Calculated properties

compound  case  method  remark  intrinsic activation energy of the surface step, from the adsorbed reactant [eV]
the reaction Mo(CH2CHCH2)Cp(CO)2* → Mo(CH2CHCH)Cp(CO)2* + H* on Mo(110) precovered with 1.7 CH2CHCH2 per nm²  1.75 nm² cell  rev-vdW-DF2  this method missed its lab check on clean surfaces' barriers; an adsorbed state may be short-lived  0.46
the reaction CCN* → CN* + C* on Si-terminated tetragonal MoSi2(112)  -  r²SCAN+rVV10//rev-vdW-DF2  the same calculation in rev-vdW-DF2 missed its lab check  2.01